Calculated properties

compound	symmetry	case	method	remark	result
tetragonal (P42/nmc) HfO2 with Gd on 6.25% of the cation sites and compensating vacancies on 1.56% of the O sites	-	stress-free, one quasi-random Hf30Gd2O63 cell	r²SCAN	the same calculation in r2SCAN+rVV10 missed its lab check; the tetragonal cell is distorted, and is tetragonal only on average; the cell is held, and may deform if free; functionals disagree widely	mean static permittivity (at fixed strain) 28.5; lowest principal static permittivity (at fixed strain) 22.0; middle principal static permittivity (at fixed strain) 30.0; highest principal static permittivity (at fixed strain) 33.6
gas-phase dissociation TaCl5(thf)⁺ → TaCl4(thf)⁺ + Cl	-	thf: tetrahydrofuran	ωB97M-V//ωB97X-D3(BJ)	not checked against measurements	dissociation energy at 0 K 0.67 eV
gaseous InCl2Br⁺	-	doublet, cation of: bromodichloroindium	ωB97X-D3(BJ)	-	zero-point energy 0.080 eV
beta-Si3N4	P63/m	hydrogen–vacancy complex (H(i)–V(N)), defect charge +2, Cs point symmetry	RPBE at r2SCAN's lattice	-	mean distance from H to 2 Si neighbours (for the defect's H) 1.744 Å
bare RuAl(110)	-	surface Ru atom (bonded to H, 6 Al and 4 Ru, and to Si of the adsorbate; 0.1 Å above the adsorbate-free surface's top heavy atom) beside reacted SiH2 (split into SiH (on Ru) and H (on Ru)), coverage 1.00 per nm²	r2SCAN ΔSCF on r2SCAN+rVV10 geometries	its lab check passed, but had no case like this; other products may be lower	core-level Ru 3d5/2 binding-energy shift (relative to the substrate's own line) 0.39 eV; initial-state part of the Ru 3d5/2 shift (relative to the substrate's own line) 0.32 eV; final-state (screening) part of the Ru 3d5/2 shift (relative to the substrate's own line) 0.07 eV
gas-phase reaction Al(EtCp)(CH3)2 → Al(CH3)2 + EtCp	-	-	rev-vdW-DF2//PBE0-D3(BJ)	not checked against measurements	reaction enthalpy at 298 K 302.0 kJ/mol
gas-phase dissociative ionization e⁻ + iPr-amd → (CH3)2CHNC(CH3)NC(CH3)2⁺ + H + 2 e⁻	-	parent molecule: the neutral radical of the N,N'-diisopropylacetamidinato ligand	r2SCAN-D4//ωB97X-D3(BJ)	not checked against measurements	thermochemical threshold energy at 0 K 8.90 eV
H-covered 2×2 AlN(0001) with adsorbed N adatoms	-	reaction Al(CH3)3(g) + H* → Al(CH3)2* + CH4(g) (exchange with a surface group; the molecule's C atom bonds to the surface group's H atom, and the rest of the molecule stays on the surface) at a surface N adatom, 1.00 nm² supercell	transition-state theory on rev-vdW-DF2//r2SCAN+rVV10	not checked against measurements	log10 of the rate of crossing the barrier in s⁻¹ (from the gas at 1 Torr, per free site, 1100 °C) -0.4; log10 of the rate of crossing the barrier in s⁻¹ (from the gas at 1 Torr, per free site, 1350 °C) -0.3; log10 of the rate of crossing the barrier in s⁻¹ (from the gas at 1 Torr, per free site, 1600 °C) -0.3; log10 of the rate constant of crossing the barrier in s⁻¹ (from an intermediate, 1100 °C) 7.8; log10 of the rate constant of crossing the barrier in s⁻¹ (from an intermediate, 1350 °C) 8.5; log10 of the rate constant of crossing the barrier in s⁻¹ (from an intermediate, 1600 °C) 9.1
amorphous 5:1:6 indium-gallium-zinc oxide	-	Zn atom (bonded to 3 O and 1 H; to 4 O without the defect; 1.72 Å from the defect) at an O vacancy holding two H (charge 0; as two H on metals; the missing O was bonded to 1 In, 1 Ga and 1 Zn; nearest metals Zn at 1.9 Å, Ga at 1.9 Å, In at 2.3 Å, Zn at 3.4 Å and Zn at 3.5 Å)	HSE06 on r2SCAN geometries	such values missed their lab check; a learned potential made the glass	quadrupole coupling C_Q of ⁶⁷Zn -25.5 MHz
OH-terminated amorphous SiO2 (4.1 OH nm⁻²)	-	reaction OH* + HexSH → C6H13S* + H2O (HexSH = hexanethiol), 1.45 nm² surface unit cell, gas-phase pressure of 10 Pa	transition-state theory on ωB97M-V//r2SCAN+rVV10	r2SCAN+rVV10 missed its lab check on sticking probabilities; one patch of a glass that a learned potential made; the slab has a lower form	log10 of the net rate per site in s⁻¹, ignoring competing reactions (150 °C) -9.8; log10 of the net rate per site in s⁻¹, ignoring competing reactions (250 °C) -8.2; log10 of the net rate per site in s⁻¹, ignoring competing reactions (350 °C) -7.1; log10 of the net rate per site in s⁻¹, ignoring competing reactions (450 °C) -6.3
amorphous InGaZnO4	-	In atom (neighbours O at 2.05, 2.11, 2.11, 2.21 and 2.38 Å; nearest metal Ga at 3.02 Å; 2.8 Å from the defect) at an O vacancy holding one H (charge 0; as H on metal; the missing O was bonded to 3 In and 1 Zn; nearest metals In at 2.1 Å, Zn at 2.3 Å, In at 2.5 Å, In at 2.8 Å and Ga at 3.0 Å)	r²SCAN	not checked against measurements; a learned potential made the glass; this method's Ga and In couplings were 30 to 70% too small in two measured radicals; the isotropic part lacks core polarization; this form is never the stable one in HSE06	isotropic ¹¹⁵In hyperfine coupling 149 MHz; principal ¹¹⁵In hyperfine value (smallest in size) 146 MHz; principal ¹¹⁵In hyperfine value (middle in size) 146 MHz; principal ¹¹⁵In hyperfine value (largest in size) 155 MHz
diamond cubic Si	Fd-3m	Au on Si's site next to C on Si's site, net spin 0 μB at charge +1 and 1 μB at charge 0	HISS	such values missed their lab check	vertical emission energy if radiative (electron capture at charge +1) 0.95 eV; vertical photoionization energy (electron release from charge 0) 1.19 eV; vertical emission energy if radiative (hole capture at charge 0) 0.23 eV; vertical photoionization energy (hole release from charge +1) 0.48 eV